formula, space group, system, functional, remark, result
V_O in a-In-Zn-O (In:Zn = 5:1), -, "Δμ = 0 relative to ½O₂, EF = CBM, sample 1 with 174 atoms", HISS, a learned potential made the glass; not checked against measurements, formation energy at the most stable site (charge +2) 2.28 eV; formation energy at the most stable site (charge 0) 2.24 eV
monoclinic InGaZnO₄ (indium gallium zinc oxide), P2/m, "Li–H complex (Li_Zn–Hᵢ), Ga and Zn ordered in rows, charge +1, spin 1/2, about C1 symmetry, nucleus: Zn with 4 O at 1.93 to 1.98 Å, 2.53 Å from the atom with the most spin", HSE, -, quadrupole coupling eQVzz/h of ⁶⁷Zn -7.34 MHz; field-gradient asymmetry η 0.18; net spin on the atom (in its Voronoi cell) 0.007 electrons; net s spin on the atom (in its PAW sphere) -0.004 electrons; net p spin on the atom (in its PAW sphere) -0.005 electrons; net d spin on the atom (in its PAW sphere) 0.017 electrons
rhombohedral Hf-Be compound Hf₂Be₁₇, R3̄m, crystal structure from r2SCAN, HSE, -, ballistic conductance per area (across the (0001) plane) 0.399 ×10¹⁵ S/m²; ballistic conductance per area (across the (10-10) plane) 0.410 ×10¹⁵ S/m²; ballistic conductance per area (across the (11-20) plane) 0.401 ×10¹⁵ S/m²; ballistic conductance per area (across the (10-11) plane) 0.410 ×10¹⁵ S/m²
reaction MoO2Br2(g) + 4 BH3(g) → Mo(s) + 2 BH2Br(g) + 2 BH2OH(g) + H2(g), -, -, ωB97M-V with measured sublimation enthalpies, this method missed its lab check, reaction enthalpy at 298 K -5.44 eV
"AlN (wurtzite), B content 8.33% of cation sites", -, "(0001) layer biaxially strained by +3%, one Al₄₄B₄N₄₈ quasirandom cell, no configurational averaging", r2SCAN+rVV10, not checked against measurements, lattice constant a 3.153 Å; lattice constant c 4.816 Å
gas-phase reaction Si(NH2)(NMe2)3 → Si(NH2)(NMe2)2 + NMe2, -, -, CCSD(T)//PBE0-D3(BJ), not checked against measurements, bond dissociation enthalpy at 298 K 417.6 kJ/mol
H-free a-SiO_xC_y with 9 at.% C (cell composition Si₄₂C₁₀O₆₄), -, "reaction Si-O + HCl → Si-Cl + H-O of one molecule with one Si-O bond, single typical site: bond length 1.67 Å, Si under attack with 3 O and 1 C neighbors, departing O with 2 Si neighbors and a bond angle of 131°", rev-vdW-DF2 on r2SCAN+rVV10 geometries, not checked against measurements; the glass is a bond-switching model, energy of the molecule beside the bond before it reacts (relative to the free gas and the empty glass) -0.51 eV
wurtzite AlN, P63mc, "interstitial Mn, charge +1, no free-carrier scattering, 1e20 defects/cm³, 300 K, relaxation-time approximation", HSE06 (partly with r2SCAN force constants) + T-matrix and Boltzmann transport, the same calculation in r2SCAN missed its lab check on dopants that give free carriers; the defect's scattering is probably a little low, phonon frequency (below which 50% of the heat is carried) 3.7 THz; phonon mean free path (below which 50% of the heat is carried) 380 nm
vacant O site near the boundary between non-crystalline SiO₂ and non-crystalline InGaZnO₄ (model 2), -, "layer: amorphous SiO₂, distance from interface 1: 1.7 Å, bonded atoms: 2 Si", TASK, one site in one model; shallow levels aren't counted; includes a wider rearrangement of the stack, stable charge with the Fermi level at the VBM of amorphous InGaZnO4 2 e; stable charge with the Fermi level at the CBM of amorphous InGaZnO4 0.00 e
cubic Dy₂O₃, -, "substitutional Ta on the Dy site, 24d site, 6-fold O coordination, mean distance 2.28 Å", r2SCAN with HSE06 band edges, "spin-orbit coupling matters here, and is left out; less sure for a partly filled d or f shell; a charge may not be stable; the host's gap may be too narrow", transition level above valence band (+2/+1) 4.60 eV; transition level below conduction band (+2/+1) 0.85 eV; transition level above valence band (+1/0) 4.63 eV; transition level below conduction band (+1/0) 0.82 eV
amorphous Al₂O₃ with 7.2 F atoms/nm², -, "F atom (bonded to Xe, and to Al of the surface) of intact adsorbed XeF2, coverage 0.90 × 10¹⁴ cm⁻²", r2SCAN ΔSCF on r2SCAN+rVV10 geometries, "not checked against measurements; one small patch, and a learned potential made the glass; the surface is metastable, as it has a lower form; at best metastable, as a reacted form is lower; less sure, as electrons probably drifted into a level that the hole pulls down", core-level F 1s binding-energy shift (relative to F bonded to Xe in gaseous XeF2) 1.38 eV; final-state (screening) part of the F 1s shift (relative to F bonded to Xe in gaseous XeF2) -0.79 eV
"germanium (100)-(2×1) surface passivated with one SH and one H per dimer, SH groups in a line on one side of the dimer row", -, "reaction S-H* + Hf(NMe2)4 → S-Hf(NMe2)3* + HNMe2 (first ligand exchange), in-plane supercell area 1.28 nm²", RPBE//r2SCAN+rVV10, not checked against measurements; the reference surface relaxed to a lower form, "adsorption energy before reaction (negative if bound) 0.59 eV; reaction energy (from the separated reactants to the separated products) -0.35 eV; reaction energy (from the separated reactants to the adsorbed products, before desorption) 0.19 eV; desorption energy of the gaseous product -0.54 eV"
aqueous-phase Si–C bond cleavage by H2O in a Si(OH)₂F-CH₃ cluster model of low-k organosilicate glass, -, "direct mechanism in pure water, no adduct, 3 extra explicit H2O", ωB97M-V/C-PCM//B3LYP-D4, this method missed its lab check; the change with temperature is unreliable, "log10 of the Eyring rate per bond in s⁻¹ (80 °C, in pure water) -16.9; log10 of the Eyring rate per bond in s⁻¹ (160 °C, in pure water) -13.1"
"polar orthorhombic (Pca21) ZrO2 with La on 3.12% of the cation sites, Al on 3.12% of the cation sites and compensating vacancies on 1.56% of the O sites", -, "stress-free, one quasi-random Zr30LaAlO63 cell", r2SCAN+rVV10, not checked against measurements, Hill bulk modulus 188 GPa; Hill shear modulus 101 GPa
scission of chemisorbed RuF₃ into adsorbed RuF₂ and adsorbed F on CsCl-type RuSi(110) with Ru/Si termination, -, -, r2SCAN+rVV10//rev-vdW-DF2, the same calculation in rev-vdW-DF2 missed its lab check, activation barrier from the adsorbed reactant 0.47 eV
gas-phase dissociative ionization e⁻ + SiH3(SiMe3) → SiH3 + SiMe3⁺ + 2 e⁻, -, -, r2SCAN-D4//ωB97X-D3(BJ), not checked against measurements, thermochemical threshold energy at 0 K 9.40 eV